## YNbN2 (P6_3/mmc)
r²SCAN results
rms displacement along one axis at 298 K (Y): 0.052 Å
rms displacement along one axis at 298 K (Nb): 0.045 Å
rms displacement along one axis at 298 K (N): 0.059 Å

## Heusler Co2HfSn (Fm-3m)
r²SCAN results
rms displacement along one axis at 298 K (Co): 0.069 Å
rms displacement along one axis at 298 K (Hf): 0.057 Å
rms displacement along one axis at 298 K (Sn): 0.061 Å

## SrThBr6 (Pmma)
r²SCAN+rVV10 results
rms displacement along one axis at 298 K (Sr): 0.123 Å
rms displacement along one axis at 298 K (Th): 0.117 Å
rms displacement along one axis at 298 K (Br): 0.125 Å

## olivine Li2ZnBr4
r²SCAN results
rms displacement along one axis at 298 K (Li): 0.210 Å
rms displacement along one axis at 298 K (Zn): 0.145 Å
rms displacement along one axis at 298 K (Br): 0.146 Å

## BiGeSbO6 (P312)
r²SCAN results
rms displacement along one axis at 298 K (Bi): 0.078 Å
rms displacement along one axis at 298 K (Ge): 0.063 Å
rms displacement along one axis at 298 K (Sb): 0.060 Å
rms displacement along one axis at 298 K (O): 0.080 Å

## SrLa2S2F4 (I4/mmm)
r²SCAN results
rms displacement along one axis at 298 K (Sr): 0.078 Å
rms displacement along one axis at 298 K (La): 0.075 Å
rms displacement along one axis at 298 K (S): 0.083 Å
rms displacement along one axis at 298 K (F): 0.105 Å

## monoclinic Rb2MoO4
r²SCAN results
rms displacement along one axis at 298 K (Rb): 0.148 Å
rms displacement along one axis at 298 K (Mo): 0.122 Å
rms displacement along one axis at 298 K (O): 0.166 Å

## CsBiO2 (C2/c)
r²SCAN results
rms displacement along one axis at 298 K (Cs): 0.156 Å
rms displacement along one axis at 298 K (Bi): 0.141 Å
rms displacement along one axis at 298 K (O): 0.159 Å